When BaPtCl5 (C2/c) is calculated with r2SCAN+rVV10, the energy above hull is 37 meV/atom, the cohesive energy is 3.79 eV/atom and the density is 4.91 g/cm³.

We ran r2SCAN+rVV10 on the (112) surface plane of triclinic MgRu₂O₈ (P1) (terminated by a half-occupied layer of O, with O beneath, from the bulk band edges) and found that its ionization potential is 6.5 eV.

We ran HSE on Cl replacing O (Cl_O) in orthorhombic K₂TiO₃ (potassium metatitanate) (Cmcm) (4c site (0, 0.84, 0.25)) and found that its transition level above valence band (+1/0) is 3.68 eV and its transition level below conduction band (+1/0) is 1.51 eV.

We ran r2SCAN+rVV10 on the (001) surface plane of monoclinic Ag₃SbSe₂S₂ (C2) (terminated by a half-occupied layer of Ag, with Se beneath, from the bulk band edges) and found that its electron affinity is 5.0 eV.

When the (0001) surface plane of rhombohedral CoSn(BO₃)₂ (R3̄) (terminated by a half-occupied layer of Co, with BO₃ beneath) is calculated with r2SCAN+U, the moment within spheres of topmost atoms (Co) is 2.43 μB.

We ran r²SCAN on a neutral F vacancy (V_F) in cubic AlF₃ (aluminium fluoride) (Pm3̄m) (F-rich conditions) and found that its unrelaxed formation energy is 7.30 eV and its change of net moment is 1 μB.

We ran r2SCAN with HSE06 band edges on F replacing O (F_O) in tetragonal barium peroxide (remark: further charges may be stable) and found that its emission width at 300 K (electron capture at charge 0) is 0.80 eV.

We ran r2SCAN with HSE06 band edges on H in an interstitial position (Hᵢ) in orthorhombic Sr₄RhTaO₈ (Cmmm) (optimal growth conditions for forming the defect) (remark: further charges may be stable) and found that its formation energy with Fermi level in mid gap is 1.32 eV.